the aqueous conversion of [Ce(C2H6O7P2)(OH)(H2O)5]⁺ (dodecahedral, singlet, ligand bound by 2 phosphoryl O, protonated at alcohol O and phosphoryl O ×2) to [Ce(C2H6O7P2)(OH)(H2O)4]⁺ (capped trigonal prismatic, singlet, ligand bound by 2 phosphoryl O, protonated at alcohol O and phosphoryl O ×2) (balanced by liquid water; ligand, in any protonation state: 1-hydroxyethane-1,1-diphosphonate) was studied in LC-ωPBE-D3(BJ)/SMD//B3LYP-D4 with no outer waters (remark: not checked against measurements), where its standard Gibbs energy change at 25 °C equals 1.9 kJ/mol. An O atom (neighbours Ga at 1.92 Å (which has 4 O), Ga at 1.98 Å (3 O), Ga at 2.03 Å (5 O), Zn at 2.18 Å (4 O); 2.8 Å from the defect) at interstitial H (charge -1; as H on metal; nearest metals Ga at 1.5 Å, Ga at 3.3 Å, Zn at 3.3 Å, Ga at 3.3 Å and Ga at 3.4 Å) in amorphous gallium zinc oxide with an atomic Ga:Zn ratio of 2:1 was studied in r2SCAN (remark: such values missed their lab check; a learned potential made the glass; usually not the lowest form at this charge; includes a lasting rearrangement of the glass; the sign means little, as η is near 1), where its quadrupole coupling C_Q of ¹⁷O equals 2.35 MHz and its field-gradient asymmetry η equals 0.92. Within r²SCAN+rVV10, one Ne atom in a-LaAlO3 (site of lowest insertion energy in one supercell, nearest atom of the unperturbed glass 2.56 Å from its center, tightest contact Ne–O 2.64 Å, thermal motion neglected) (remark: a learned potential made the glass) is found to have a harmonic wavenumber of the guest with the glass held still (highest mode) of 250 cm-1, a harmonic wavenumber of the guest with the glass held still (2nd highest mode) of 200 cm-1 and a harmonic wavenumber of the guest with the glass held still (3rd highest mode) of 90 cm-1. A surface Hf atom (bonded to 5 O, and to N of the adsorbate; 0.8 Å below the adsorbate-free surface's top heavy atom) beside intact adsorbed N2H4 on bare m-HfO2(001) surface (surface coverage 0.95 nm⁻²) was studied in PBEsol ΔSCF on r²SCAN+rVV10 geometries (remark: its lab check passed, but had no case like this; the surface is metastable, as it has a lower form; its calibration, in a metal, may not carry over; less sure for a transition metal in a compound), where its core-level Hf 4f7/2 binding energy (from the vacuum level of the adsorbate-free surface, calibrated to one measured line) equals 21.91 eV.